Simulation summary

Task: estimate the DFT-PBEsol result for InGaPAs (P3m1).
Answer: cell length a 4.061 Å and lattice constant c 13.47 Å

Q: What does PBEsol+D3(BJ) give for an atomically thin sheet of BiSbSeTe2 (P2/m) (1 layer)?
A: The conduction band minimum below the vacuum level is 4.45 eV.

Task: estimate the DFT-PBE result for Fe substituting for Ta in a sheet of TaWSe4 (1 in 6).
Answer: net magnetic moment of the simulation cell (spin only) 0.001 μB and largest local magnetic moment (spin contribution) 0.000 μB

Q: What does revPBE give for an atomically thin sheet of HfTe2?
A: The vacuum work function is 4.58 eV.

Q: What does PET-MAD-S 1.6 (machine-learned potential) give for Ti3Sn (Cmcm)?
A: The E_f is -0.33 eV/atom.

Q: What does DFT-PBEsol give for TaSiC2 (P3m1)?
A: The cell length a is 3.195 Å and the lattice constant c is 5.516 Å.

Q: What does DFT (LDA) give for a Zr_{Ta} center (site 1 of 2) in Ta4NbVC4 (C2/m) (25% Zr)?
A: The density of electronic states g(E) within roughly 0.4 eV on either side of the Fermi level is 0.318 states/eV per atom.

Task: estimate the PET-OMAD-S (machine-learned potential) result for SnGeSi4 (C222_1).
Answer: cell volume per atom 22.5 Å3/atom

Q: What does optB88-vdW give for BiSbSe2Te (R3m)?
A: The directionally averaged hole effective mass (harmonic mean) is 0.121 m₀.

Task: estimate the PET-OMAD-S (machine-learned potential) result for the HfZrTiN3 (010) surface (Imm2) (4.4 Å film).
Answer: specific surface energy 1.39 J m-2

Q: What does DFT-PBEsol give for a N_{C} center in Pb2CGe (R3m) (25% N)?
A: The density of electronic states g(E) within roughly 0.4 eV on either side of the Fermi level is 0.324 states/eV per atom.

Task: estimate the RPBE result for CsRbZn2Br6 (P-6m2).
Answer: bulk modulus B_0 15 GPa

Q: What does DFT-PBEsol give for Se substituting for S in Pd4S (P-421c) (1 in 8)?
A: The density of electronic states g(E) within roughly 0.4 eV on either side of the Fermi level is 0.568 states/eV per atom.

Task: estimate the DFT-PBEsol result for a C_{N} center (next to 2 Al and 4 Sc) in ordered Sc0.75Al0.25N (Cmmm) (12.5% C).
Answer: cell length a 6.192 Å, cell length b 8.859 Å, lattice constant c 3.119 Å, ⟨d_NN⟩ (dopant site, 6-fold coordination) 2.210 Å and ΔV/V (per-atom volumes) 1.538 %

Q: What does SevenNet-0 (machine-learned potential) give for ordered Al0.5In0.5 (P4/mmm) (remark: doubtful: the cell and its end members may not have kept one structure)?
A: The ΔE_mix vs. Fm-3m Al and Fm-3m In is 178.4 meV/atom.

Q: What does DFT-r2SCAN give for the ordered Ge0.5Si0.5O2 (010) surface (Cmmm) (12.3 Å film)?
A: The conduction band minimum below the vacuum level is 4.97 eV.